According to r2SCAN, the Ta_Cu–P_Cu defect pair in copper (space group Fm-3m) (supercell of 108 sites, pair distance 2.52 Å, ideal sites 2.53 Å apart, 4 shared host neighbours) has a shortest P-Cu distance of 2.41 Å and a displacement of P off the lattice site of 0.11 Å.